DFT results

Q: What does r2SCAN give for an O atom (bonded to 1 In, 1 Ga and 1 Zn; to 2 In and 1 Zn without the defect; 2.55 Å from the defect) at interstitial H (charge -1; as H on metal; nearest metals In at 1.8 Å, In at 2.0 Å, Ga at 2.7 Å, Zn at 2.7 Å and Zn at 3.0 Å) in amorphous InGaZnO4 (remark: such values missed their lab check; a learned potential made the glass; usually not the lowest form at this charge; includes a lasting rearrangement of the glass)?
A: The ¹⁷O quadrupole coupling C_Q (eQV_zz/h) is 2.15 MHz and the quadrupolar asymmetry is 0.57.